{"compound": "vitreous Si4O5N2", "system": "one Ar atom, at the transition state in one cell's bottleneck window, ringed by 8 silicon, 4 nitrogen and 4 oxygen atoms, centered 1.83 Å from the nearest atom of the unperturbed matrix, closest approach 2.45 Å between argon and oxygen", "method": "r2SCAN+rVV10", "remark": "a learned potential made the glass", "net atomic charge on Ar (Bader) [e]": -0.01, "maximum displacement magnitude among the glass matrix atoms [Å]": 0.73, "E_strain (glass) [eV]": 1.53}
{"compound": "Si40O70 model of amorphous SiOₓ with x = 1.75", "system": "one Ar atom, at the transition state in the bottleneck of one simulation cell, within a ring of 7 Si and 7 O, centered 1.89 Å from the nearest atom of the unperturbed glass, shortest contact Ar···O 2.57 Å", "method": "r2SCAN+rVV10", "remark": "the glass is a bond-switching model", "net atomic charge on Ar (Bader) [e]": -0.01, "maximum displacement magnitude among the glass matrix atoms [Å]": 0.71, "E_strain (glass) [eV]": 0.89}